First-principles data

a-SiO2 terminated by OH at an areal density of 4.1 nm⁻², band of the Si-O stretch of OH bonded to Si (mixed with the motion of the slab's own bonds; the higher in wavenumber of 2 such; one mode per cell) at the reacting site before the step O-H* + SiHCl3 → O-SiHCl2* + HCl, cell area 1.5 nm² / rev-vdW-DF2 (remark: such values missed their lab check in r2SCAN+rVV10; one small patch, and a learned potential made the glass) / harmonic frequency: 933 cm-1
HfO2 (Pca21), Cd on Hf's site / DD-RSH-CAM (remark: a further charge may be stable) / highest stable charge q: 0.00 e / lowest stable charge state: -2 e